GeO$_4$Ti(1 0 0) surface (space group #119), thickness t = 5.6 Å | DFT (r2SCAN) | IP: 7.01 eV
Mn$_2$S$_4$Ti(0 1 0) surface (space group #8), thickness t = 4.8 Å | HSE12 | magnetic moment per atom: 1.05 μB per atom
ScSnZn(0 1 0) surface (space group #62), thickness t = 8.6 Å | DFT-PBEsol | work function: 4.26 eV
CGe (space group #187), point defect Si$_{Ge}$ (3-fold site), 1/16 substitution | hybrid DFT (HSE06) | computed maximum gap around the Fermi energy: 1.172 eV | computed electronic gap between occupied and empty levels: 1.172 eV
HgZn3S4 (space group P3m1), (11-20) surface, 5.8 Å film | DFT-PBEsol | conduction band minimum below the vacuum level: 3.97 eV
ScHf6N8 (space group Fm-3m), neutral N vacancy (5-fold site), 60-atom cell | DFT-PBEsol | N(E) within ~0.4 eV of E$_F$: 0.184 states/eV per atom
Pd8Zn3P2 (space group Cmmm), (110) surface, 13.0 Å film | BEEF-vdW | work function: 4.81 eV
Fe$_3$Ir$_8$(1 0 0) surface (space group #12), thickness t = 8.1 Å | PBEsol+SOC | work function: 5.14 eV
AgBi2Se3Cl (space group P21/m), (010) surface, 8.2 Å film | HISS | computed smallest valence-to-conduction band gap at the same k-point: 1.800 eV
CoLaO$_3$ (space group #62) | DFT-PBEsol | unit-cell parameter a: 5.321 angstrom | lattice constant b: 7.567 angstrom | lattice constant c: 5.384 angstrom
ordered In$_{0.8}$Al$_{0.2}$P$_{0.2}$As$_{0.8}$ (space group #119) | DFT-PBEsol | single-crystal elastic constant C33: 85.83 GPa | single-crystal elastic constant C44: 39.10 GPa | ν$_H$: 0.289 | theoretical Vickers hardness (H$_v$, empirical model): 4.505 GPa | speed of sound (longitudinal, polycrystalline): 4.429 km s⁻¹ | polycrystalline transverse sound velocity: 2.412 km s⁻¹
BaCaCo$_5$Ge$_4$ (space group #8) | PET-OMat-S (machine-learned potential) | compression modulus: 55 GPa
Ca2Co3O5 (space group Cmmm) | DFT-PBEsol | E$_f$: -1.70 eV atom⁻¹
MnFeGe (space group Pmmn), (010) surface, 3.8 Å film | DFT (r2SCAN) | largest single-site spin moment (m$_{max}$): 4.018 μ_B
IKO$_6$Pt (space group #149) | r²SCAN+D3(BJ)-ATM | computed smallest valence-to-conduction band gap at the same k-point: 2.666 eV
Sr3VSi2O8 (space group P-3m1), As substituting for Si, 1 in 6 | PBEsol+DMFT | max. long-lived d moment (PM state): 2.769 μ_B | largest instantaneous d-electron local moment: 2.885 μ_B
Ga2AlB2As5 (space group Cm), C substituting for B (site 1 of 2), 1 in 12 | DFT-PBEsol (remark: doubtful) | substitution energy E$_{sub}$: 2.68 eV
C$_2$HfN$_3$Ti$_4$ (space group #12) | DFT (LDA) | N(E) within ~0.4 eV of E$_F$: 0.334 states/eV per atom
SnWMoS6 (space group Cm) | SOGGA (remark: doubtful) | hole effective mass m$_h$* harmonically averaged over directions: 3.613 mₑ
V5Ir4Pt (space group P4/mmm), (110) surface, 7.7 Å film | hybrid DFT (HSE06) (remark: doubtful: it includes the strain energy of another functional's geometry) | γ$_{surf}$: 3.23 J m-2
SSc$_4$ (space group #166) | PET-MAD-S 1.6 (machine-learned potential) | single-crystal elastic constant C44: 22.23 GPa | ν$_H$: 0.291 | speed of sound (longitudinal, polycrystalline): 5.804 km s⁻¹ | polycrystalline transverse sound velocity: 3.149 km s⁻¹ | Debye characteristic temperature from elastic data: 368.9 K
CsAu2P (space group Cmcm), (110) surface, 8.7 Å film | DFT-PBEsol | γ$_{surf}$: 0.53 J m-2
2H-SnS2 (space group P-3m1), Re substituting for Sn, 1 in 9 | r²SCAN+rVV10 (remark: doubtful) | largest single-site spin moment (m$_{max}$): 1.833 μ_B
PtCu2 (space group I41/amd), (101) surface, 10.9 Å film | PET-OMat-S (machine-learned potential) | γ$_{surf}$: 1.89 J m-2